Task: estimate the B3LYP-D4/C-PCM result for the second transition structure along the aqueous reaction pathway for water-induced Si–Ge scission in SiGe modeled as a SiH₂(OH)-Ge(SiH₃)₃ cluster (3 further explicit waters, in pure water, associative path; at this point: Si-Ge breaks and H transfer).
Answer: interatomic distance r(Si-Ge) for the bond to the departing group 3.236 angstrom and absolute value of the imaginary frequency 116 cm^-1

Task: estimate the B3LYP-D4/C-PCM result for the second transition state in the aqueous oxidation of the Si-Ge bond of Si(GeH3)2(OH)-GeH3 (a cluster model of SiGe) by HO2⁻ (3 further explicit waters, etchant at 1 mol/L, multistep oxidation; at this point: Ge-O forms, Si-Ge breaks, O-O breaks and H transfer).
Answer: interatomic distance r(Si-Ge) for the bond to the departing group 2.600 angstrom and absolute value of the imaginary frequency 403 cm^-1

Task: estimate the B3LYP-D4/C-PCM result for the first transition state in the aqueous cleavage of the Si-Ge bond of SiH2(OH)-GeH3 (a cluster model of SiGe) by HF2⁻ (3 further explicit waters, etchant at 1 mol/L, associative path; at this point: Si-F forms and 2 H transfers).
Answer: interatomic distance r(Si-Ge) for the bond to the departing group 2.387 angstrom, absolute value of the imaginary frequency 227 cm^-1, forming Si–F bond distance 2.416 angstrom and angle between the forming bond and the leaving-group bond 77 °

Task: estimate the B3LYP-D4/C-PCM result for the first intermediate species in the mechanism by which OH⁻ splits the Si–Ge linkage of Si(OH)₃–GeH₃ (a molecular cluster model of SiGe) in water (3 further explicit waters, etchant at 1 mol/L, associative path; at this point: adduct).
Answer: interatomic distance r(Si-Ge) for the bond to the departing group 2.521 angstrom

Task: estimate the B3LYP-D4/C-PCM result for the third transition state in the aqueous cleavage of the Si-Ge bond of Si(GeH3)(OH)2-GeH3 (a cluster model of SiGe) by HF with HCl (3 further explicit waters, etchant at 1 mol/L, its parts already together, associative path; at this point: 2 H transfers).
Answer: interatomic distance r(Si-Ge) for the bond to the departing group 4.120 angstrom and absolute value of the imaginary frequency 812 cm^-1

Q: What does B3LYP-D4/C-PCM give for the first transition state in the aqueous cleavage of the Si-Ge bond of Si(GeH3)(OH)2-GeH3 (a cluster model of SiGe) by HO2⁻ (keeping its O-O bond) (3 further explicit waters, etchant at 1 mol/L, associative path; at this point: Si-O forms)?
A: The interatomic distance r(Si-Ge) for the bond to the departing group is 2.421 angstrom, the absolute value of the imaginary frequency is 110 cm^-1, the forming Si–O bond distance is 2.378 angstrom and the angle between the forming bond and the leaving-group bond is 177 °.

Q: What does B3LYP-D4/C-PCM give for the third transition state in the aqueous cleavage of the Si-Ge bond of SiH3-GeH3 (a cluster model of SiGe) by HF2⁻ (3 further explicit waters, etchant at 1 mol/L, associative path; at this point: 2 H transfers)?
A: The interatomic distance r(Si-Ge) for the bond to the departing group is 3.660 angstrom and the absolute value of the imaginary frequency is 1296 cm^-1.

Q: What does B3LYP-D4/C-PCM give for the third transition state in the aqueous cleavage of the Si-Ge bond of SiH2(GeH3)-GeH3 (a cluster model of SiGe) by water (3 further explicit waters, in pure water, associative path; at this point: 2 H transfers)?
A: The interatomic distance r(Si-Ge) for the bond to the departing group is 4.095 angstrom and the absolute value of the imaginary frequency is 1264 cm^-1.